Computed values

We ran r2SCAN+U+rVV10 on Ag3Fe2Br8 (C2/m) and found that its ΔH_f is -0.55 eV per atom.